Calculations on Ca4CoO6 [R-3c] (along: 1 1 0) with r2SCAN+rVV10 yield a theoretical tensile strength of 16.3 GPa and a tensile strain at maximum stress of 20 %.
Calculations on CaCoOS [P63mc] (along: 2 1 0) with r2SCAN+rVV10 yield a theoretical tensile strength of 16.4 GPa and a tensile strain at maximum stress of 26 %.
Calculations on orthorhombic dibarium silicate [Pnma] (along: 0 0 1) with r2SCAN+rVV10 yield a theoretical tensile strength of 6.4 GPa and a tensile strain at maximum stress of 16 %.
Calculations on Pd2SbTe [P-6m2] (along: 0 0 1) with DFT (r2SCAN) yield a theoretical tensile strength of 8.1 GPa and a tensile strain at maximum stress of 20 %.